Simulation summary

Within r2SCAN, diffusion of the pair of substitutional As and a vacancy on Si sites along the Σ19 (331)[1-10] symmetric tilt grain boundary in diamond-cubic Si (with charge 0) (remark: not checked against measurements) is found to have a segregation energy from the same defect in bulk Si (negative if bound) of -0.99 eV.